Simulation summary

| Compound | Case | Method | Magnetic moment of the Mn impurity [Bohr magnetons] |
|---|---|---|---|
| Mn on Si sites of the (101) twin boundary in the C54 polymorph of TiSi$_{2}$ | solute coverage 1.24 nm⁻², axes a < b < c | LDA | 2.40 |